Computed values

PBEsol run on C15 LaNi2 (Fd-3m) finished: bulk modulus B_0 = 118 GPa
MACE-MPA-0 (machine-learned potential) run on Y4AgAuZn2 (Pmm2) finished: E_f = -0.49 eV/atom
PBEsol run on Mn2C (Pnnm) finished: DOS near E_F (about ±0.2 eV) = 1.213 states/eV per atom, degree of spin polarisation around E_F = 39.51 %, largest on-site spin moment = 1.523 Bohr magnetons
r²SCAN run on Hf3Ta2N5 (C2/m) finished: cell volume per atom = 11.2 Å³/atom
r²SCAN run on BaSb5O8 (P4/m) finished: E_f = -1.36 eV/atom
PBEsol run on CoPt2Ni9 (P-3m1), +1% biaxial strain in the (0001) plane, other dimensions held finished: total magnetic moment per atom = 0.69 μB per atom
r²SCAN run on NbPtIn (P-62m), on the lattice of ZrPtIn finished: DOS near E_F (about ±0.2 eV) = 1.159 states/eV per atom
rVV10 run on VZr3S7Se (P3m1) finished: crystal density = 3.917 g cm⁻³, average distance from each atom to its closest neighbor = 2.556 angstrom, unit cell dimension a = 3.640 angstrom, c-axis length = 23.20 angstrom, average of the 6 shortest interatomic distances from the Zr site = 2.595 angstrom